Calculated properties

crystal & symmetry & system & theory & remark & result \\
\hline
magnesium aluminate spinel & - & Al-site vacancy (VAl) & r2SCAN with HSE06 band edges & - & ZPL energy for electron capture by the -2 charge state 3.50 eV; reorganization energy for electron capture by the q = -2 defect 1.28 eV; average phonon energy for electron capture in charge state -2 74 meV; lower limit of the Huang-Rhys parameter for electron capture at q = -2 17.2; classical electron capture barrier ΔE_b (initial charge -2) 0.97 eV; vertical emission energy for radiative electron capture by the -2 state 2.22 eV \\
Ga₀.₉₆₉B₀.₀₃₁P & F4̄3m, cubic & randomly mixed alloy & r²SCAN & - & ΔE_mix 17.2 meV per atom; interaction parameter of mixing Ω_mix 1.154 eV per shared site; ρ_calc 4.12 g/cm3; excess volume relative to Vegard's law -0.1 % \\
NbLi₄KO₅ & P1̄, triclinic & F substituting for O (FO), lattice site 2i, frac. coords [0.47, 0.16, 0.78] & r2SCAN with HSE06 band edges & - & (+1/0) charge transition level above the VBM 4.32 eV; (+1/0) charge transition level below the CBM 1.27 eV \\
AgBaSeBr & R3̄m, rhombohedral & - & r2SCAN+rVV10 & - & strain ε of the layer when freed from the bulk -0.6 %; interlayer d-spacing of the bulk 13.41 Å; minimum interatomic separation between neighbouring layers 3.84 Å \\
YBaKSi₂O₇ & P2₁/c, monoclinic & Sr substituting for K (SrK), in the growth regime where the defect forms most readily & r2SCAN with HSE06 band edges & further charges may be stable & defect formation energy of the +1 charge state for E_F at the valence band edge -3.90 eV \\
BAs & - & N migration by the interstitial mechanism, zinc-blende, charge +1 & RPA+ on HSE06's orbitals & The program warned of gap_may_close; this method missed its lab check & migration energy barrier for 3D percolation 1.63 eV \\
GaV(100) surface & P4/mmm, tetragonal & top layer half a layer of V, then Ga & r²SCAN & - & vacuum work function 4.04 eV \\
Mg₂Si (magnesium silicide) & Fm3̄m, cubic & (110) surface, top layer half a layer of Mg₂Si, then Mg₂Si, from the bulk band edges & r²SCAN & - & E_vac − E_CBM 3.36 eV \\
BaAl(BO3)F2 & P-62c & (10-12) surface, ending in F (out of OF) over O (out of OF) and F, from the bulk band edges & HSE06 & - & IP 8.81 eV \\
Tm₄O₇BCl & P2₁/c, monoclinic & Cl-site vacancy (VCl), in the growth regime where the defect forms most readily & r2SCAN with HSE06 band edges & further charges may be stable & midgap formation energy 0.35 eV \\
CuAu-I ordered GaInAs₂ & - & C substituting for As complexed with C substituting for As (CAs–CAs), ordered mixed crystal & HSE06 & - & binding energy for Fermi energy at the valence band edge (positive if bound) 1.49 eV; binding energy for Fermi energy at mid-gap (positive if bound) 0.24 eV; binding energy for Fermi energy at the conduction band edge (positive if bound) -0.32 eV \\
HgCu₂SiSe₂S₂ & Fmm2, orthorhombic & excess electron self-trapped as a small polaron & r²SCAN & no self-trapped carrier was found & trapping energy 0.00 eV \\
UCaNa₂F₈ & I4̄m2, tetragonal & neutral Ca-site vacancy (VCa), Ca-rich conditions & r2SCAN+U & - & formation enthalpy 8.44 eV \\
CuPS₃(100) surface & P4₂/mnm, tetragonal & top layer 2 S, then S, from the bulk band edges & HSE06 & - & IP 6.13 eV \\
NbOI₂ (niobium oxide diiodide) & C2, monoclinic & - & r2SCAN+rVV10 & - & exfoliation energy 16.1 meV Å⁻²; E_exf per atom 59 meV per atom; single-layer ionisation potential 5.54 eV \\
AgCuZnSiTe4 & I-4 & Cu on Zn's site & r2SCAN+rVV10 with HSE06 band edges & - & (0/−1) charge transition level above the VBM 0.04 eV; (0/−1) charge transition level below the CBM 0.94 eV \\
V₂PtTe₆ & C2/m, monoclinic & - & r2SCAN+rVV10 & - & exfoliation energy 23.7 meV Å⁻²; E_exf per atom 101 meV per atom; exfoliation energy E_exf with the layer frozen at its bulk geometry 29.8 meV Å⁻²; monolayer DOS at E_F 0.40 per eV per atom; monolayer work function 5.07 eV \\
CaSrSi & Pnma, orthorhombic & Li substituting for Sr (LiSr) & DD-RSH-CAM & - & (0/−1) charge transition level above the VBM 0.01 eV; (0/−1) charge transition level below the CBM 0.79 eV \\
magnesite (magnesium carbonate) & - & S substituting for O (SO) & r2SCAN with HSE06 band edges & further charges may be stable & (+2/+1) charge transition level above the VBM 0.98 eV; (+2/+1) charge transition level below the CBM 6.18 eV; (+1/0) charge transition level above the VBM 1.74 eV; (+1/0) charge transition level below the CBM 5.42 eV \\
ringwoodite (magnesium orthosilicate) & - & Li substituting for Mg (LiMg), in the growth regime where the defect forms most readily & r2SCAN with HSE06 band edges & further charges may be stable & midgap formation energy -0.09 eV \\
TiCu₂Te₃ & C2/m, monoclinic & neutral Cu-site vacancy (VCu), Wyckoff position 4i (0.29, 0, 0.57), Cu-rich limit & r²SCAN & - & ΔE_f without atomic relaxation 0.32 eV; net magnetic moment change Δμ 0.0 μ_B \\
GaInS₃ & Cmc2₁, orthorhombic & Mg substituting for Ga (MgGa) & HSE06 & - & (+3/+1) charge transition level above the VBM 0.46 eV; (+3/+1) charge transition level below the CBM 2.31 eV; (+1/−1) charge transition level above the VBM 0.70 eV; (+1/−1) charge transition level below the CBM 2.07 eV \\
GaIr₂Sr₂Ge(001) surface & P4mm, tetragonal & top layer Sr, then Ge & r²SCAN & - & vacuum work function 2.30 eV \\
AlInAg₂Se₄ & I4̄, tetragonal & Ag-site vacancy (VAg), Wyckoff position 2c at (0, 0.5, 0.25) & DD-RSH-CAM & - & (0/−1) charge transition level above the VBM 0.09 eV; (0/−1) charge transition level below the CBM 2.01 eV \\
VNbO₅(101) surface & P4/nmm, tetragonal & top layer O, then O and O, from the bulk band edges & r²SCAN & - & E_vac − E_CBM 6.68 eV \\
PdSmSb(101̄0) surface & P6₃/mmc, hexagonal & top layer half a layer of Sm, then PdSb & r²SCAN & - & mean of the two principal surface stresses (tension positive) -1.0 N/m \\
4H-silicon carbide & - & Ca substituting for Si (CaSi), Wyckoff site 2a, x = 0, y = 0, z = 0 & r2SCAN with HSE06 band edges & - & emission bandwidth at 300 K for hole capture by a center of charge -2 0.35 eV \\
Bi₂MnCa & P4/nmm, tetragonal & dilute-limit Pd incorporation & r2SCAN+rVV10 & it replaces Mn; with a chemical potential of -0.15 eV for the replaced atom & solution energy relative to the elemental solute -0.26 eV \\
PtY₂(001) surface & Pnma, orthorhombic & top layer Y, then Pt & r²SCAN & - & vacuum work function 2.81 eV \\
Mo₃Bi₁₀O₂₄ & C2, monoclinic & Bi interstitial (Biᵢ) & DD-RSH-CAM & further charges may be stable & (−1/−2) charge transition level above the VBM 3.57 eV; (−1/−2) charge transition level below the CBM 1.01 eV; (−2/−3) charge transition level above the VBM 3.67 eV; (−2/−3) charge transition level below the CBM 0.91 eV \\
IrY₃O₆ & R3̄, rhombohedral & Zr substituting for Y (ZrY), in the growth regime where the defect forms most readily & r2SCAN with HSE06 band edges & further charges may be stable & defect formation energy of the +1 charge state for E_F at the valence band edge 0.18 eV \\
Y4C5 & Pbam & dilute Al solute & r²SCAN & it replaces C & enthalpy of solution at saturation 2.61 eV; change in volume on solute incorporation 13.9 Å³ per solute atom \\